formula, space group, case, method, quadrupole coupling eQVzz/h of ⁶⁹Ga [MHz], net spin on the atom (in its Voronoi cell) [electrons]
wurtzite GaN, P63mc, "S on N's site next to a vacancy of N, charge +1, spin 1/2, about C1 symmetry, nucleus: Ga with 3 N at 1.95 to 1.96 Å and 1 Ga at 2.62 Å, 3.27 Å from the atom with the most spin", r2SCAN on HSE06 geometries, 30.6, 0.092
monoclinic gallium oxide, -, "(Sn(Ga)–Li(Ga)) defect complex, charge 0, spin 1/2, on the Ga site with 6 O at a mean 2.00 Å and the Ga site with 6 O at a mean 2.00 Å, about C1 symmetry, nucleus: Ga with 4 O at 1.80 to 1.88 Å, 3.31 Å from the atom with the most spin", DD-PBE0 on HSE06 geometries, 19.9, -0.002